According to GGA-PBEsol, TiNbC2 [R3m] (on the lattice of TiCrC2) has a density of electronic states g(E) within roughly 0.2 eV on either side of the Fermi level of 0.369 states/eV per atom and an average band velocity magnitude at E<sub>F</sub> of 3.834 10⁵ m/s.
According to GGA-PBEsol, Ti3Au2NiGaAl2 [Amm2] has a density of electronic states g(E) within roughly 0.2 eV on either side of the Fermi level of 0.789 states/eV per atom, a Hill shear modulus of 57.32 GPa, a Hill-averaged Young's modulus of 152.2 GPa, a ν<sub>VRH</sub> of 0.327, a longitudinal sound speed in the polycrystalline material of 5.074 km/s and a transverse sound velocity v<sub>t</sub> of the polycrystalline aggregate of 2.571 km/s.
At the r²SCAN level, HfN<sub>3</sub>Y<sub>2</sub> [P-3m1] shows a density of electronic states g(E) within roughly 0.2 eV on either side of the Fermi level of 0.180 states/eV per atom, a direction-averaged ω<sub>p</sub> of 5.188 eV, an intraband plasma frequency ω<sub>p</sub> (E ∥ ab) of 5.453 eV, an intraband plasma frequency ω<sub>p</sub> (E ∥ c) of 4.611 eV, a product of resistivity and electron mean free path, averaged over directions of 16.33 10⁻¹⁶ Ω m² and a basal-plane ρλ of 14.87 10⁻¹⁶ Ω m².
At the optB86b-vdW level, Cu3PTe4 [P-43m] shows a density of electronic states g(E) within roughly 0.2 eV on either side of the Fermi level of 0.422 states/eV per atom.
According to r²SCAN, BMn<sub>2</sub> [I4/mcm] (at p = 8 GPa) has a density of electronic states g(E) within roughly 0.2 eV on either side of the Fermi level of 0.741 states/eV per atom.
According to GGA-PBEsol, LaOs2B2 [Fddd] has a density of electronic states g(E) within roughly 0.2 eV on either side of the Fermi level of 0.384 states/eV per atom.
At the r²SCAN level, Ca4CuZn [P4/mmm] (on the lattice of Ca4AuZn) shows a density of electronic states g(E) within roughly 0.2 eV on either side of the Fermi level of 0.912 states/eV per atom, a direction-averaged ω<sub>p</sub> of 4.385 eV, an intraband plasma frequency ω<sub>p</sub> (E ∥ ab) of 4.251 eV, an intraband plasma frequency ω<sub>p</sub> (E ∥ c) of 4.640 eV, a product of resistivity and electron mean free path, averaged over directions of 14.71 10⁻¹⁶ Ω m² and a basal-plane ρλ of 15.21 10⁻¹⁶ Ω m².
At the WC level, Ba<sub>2</sub>LiO<sub>6</sub>Ti [Fm-3m] (cell parameters taken from LiBa<sub>2</sub>RuO<sub>6</sub>) (remark: doubtful: a missing or small moment may come from starting with too little spin, or none) shows a density of electronic states g(E) within roughly 0.2 eV on either side of the Fermi level of 1.291 states/eV per atom and a highest spin moment of any atom of 0.000 Bohr magnetons.
According to GGA-PBEsol, RhSi<sub>2</sub>Y<sub>2</sub> [P4/mbm] has a density of electronic states g(E) within roughly 0.2 eV on either side of the Fermi level of 0.503 states/eV per atom.
At the GGA-PBEsol level, Ag<sub>4</sub>Al [Immm] shows a density of electronic states g(E) within roughly 0.2 eV on either side of the Fermi level of 0.245 states/eV per atom, a Hill shear modulus of 32.56 GPa, a Hill-averaged Young's modulus of 89.45 GPa, a ν<sub>VRH</sub> of 0.373, a longitudinal sound speed in the polycrystalline material of 4.159 km/s and a transverse sound velocity v<sub>t</sub> of the polycrystalline aggregate of 1.869 km/s.
According to DFT-LDA, Cu<sub>2</sub>Pd [P-3m1] has a density of electronic states g(E) within roughly 0.2 eV on either side of the Fermi level of 0.392 states/eV per atom and an average band velocity magnitude at E<sub>F</sub> of 7.478 10⁵ m/s.
At the r2SCAN+rVV10 level, Cu<sub>3</sub>Ni<sub>2</sub>Zn [P6/mmm] (cell parameters taken from MgNi<sub>2</sub>Cu<sub>3</sub>) shows a density of electronic states g(E) within roughly 0.2 eV on either side of the Fermi level of 0.481 states/eV per atom and a highest spin moment of any atom of 0.000 Bohr magnetons.
According to LDA (VWN), GePt<sub>3</sub>Si<sub>2</sub> [C222] (cell parameters taken from Pt<sub>3</sub>PdSi<sub>2</sub>) has a density of electronic states g(E) within roughly 0.2 eV on either side of the Fermi level of 0.341 states/eV per atom.
According to rev-vdW-DF2, SrPd2SiAs [I4mm] (on the lattice of SrPd2SiP) has a density of electronic states g(E) within roughly 0.2 eV on either side of the Fermi level of 0.447 states/eV per atom.
According to HISS, BPt<sub>2</sub> [Pnnm] has a density of electronic states g(E) within roughly 0.2 eV on either side of the Fermi level of 0.170 states/eV per atom.
According to vdW-DF-cx, Ga<sub>2</sub>NiRh<sub>3</sub> [P-3m1] ([0001], [11-20] shear strain component = +0.75%) has a density of electronic states g(E) within roughly 0.2 eV on either side of the Fermi level of 0.971 states/eV per atom, an electron spin polarization in an energy window around E<sub>F</sub> of -27.82 % and a highest spin moment of any atom of 0.482 Bohr magnetons.
According to rMS-RPBEl, Hf<sub>3</sub>SeTe<sub>5</sub> [R3] (cell parameters taken from Ti<sub>3</sub>Te<sub>5</sub>Se) has a density of electronic states g(E) within roughly 0.2 eV on either side of the Fermi level of 0.314 states/eV per atom.
At the GGA-PBEsol level, CoIn<sub>2</sub>Sc<sub>3</sub> [P4/mmm] ((110) plane strained biaxially by -1.2%) (remark: doubtful) shows a density of electronic states g(E) within roughly 0.2 eV on either side of the Fermi level of 0.515 states/eV per atom.
According to r2SCAN+rVV10, Br<sub>3</sub>OW [C2/m] (+2% [100] uniaxial strain) has a density of electronic states g(E) within roughly 0.2 eV on either side of the Fermi level of 0.893 states/eV per atom.
At the r²SCAN level, Co<sub>4</sub>ScZn [F-43m] shows a density of electronic states g(E) within roughly 0.2 eV on either side of the Fermi level of 0.978 states/eV per atom, an electron spin polarization in an energy window around E<sub>F</sub> of -54.88 % and a highest spin moment of any atom of 1.739 Bohr magnetons.
According to rev-vdW-DF2, AsIn<sub>4</sub>NP<sub>2</sub> [R3m] (at p = 6 GPa) has a density of electronic states g(E) within roughly 0.2 eV on either side of the Fermi level of 0.079 states/eV per atom.
According to r²SCAN, IrPt<sub>2</sub>Sn [P4/mmm] has a density of electronic states g(E) within roughly 0.2 eV on either side of the Fermi level of 0.536 states/eV per atom and an average band velocity magnitude at E<sub>F</sub> of 3.396 10⁵ m/s.
At the r2SCAN+SOC level, L12 Au<sub>3</sub>Pt [Pm-3m] shows a density of electronic states g(E) within roughly 0.2 eV on either side of the Fermi level of 0.461 states/eV per atom and an average band velocity magnitude at E<sub>F</sub> of 6.864 10⁵ m/s.
At the GGA-PBEsol level, Fe<sub>7</sub>N<sub>2</sub>Ni [I4/mmm] shows a density of electronic states g(E) within roughly 0.2 eV on either side of the Fermi level of 0.920 states/eV per atom, a Hill shear modulus of 76.92 GPa, a Hill-averaged Young's modulus of 201.7 GPa, a C<sub>11</sub> of 274.7 GPa, a C<sub>12</sub> of 145.7 GPa and a C<sub>13</sub> of 105.0 GPa.